DFT results

According to r2SCAN+rVV10, a substrate-free Hf0.5Zr0.5O2 film with a thickness of 2 cation layers, cut parallel to the (010) plane of the polar Pca21 crystal (adsorbate-free, polar along c, Hf and Zr ordered in alternate layers) (remark: not checked against measurements; the film left that phase as it relaxed, and what it became depends on the search) has a half the slab's total excess 2D stress along the 5.06 Å lattice vector (tensile positive) of -1.63 N/m, an excess stress per surface transverse to the 5.06 Å cell edge (positive values tensile) of -1.93 N/m and an abs. excess shear stress (per face, along the 5.06 Å cell axis) of 0.02 N/m.